SrMgAgSn$_{2}$ intermetallic in I$\bar{4}$m2, (100) surface, 11.5-Å-thick slab by r2SCAN => mean distance to the nearest neighbour 2.931 Å, distance between the film's outermost nuclei 10.04 Å, shortest distance between two atoms 2.776 Å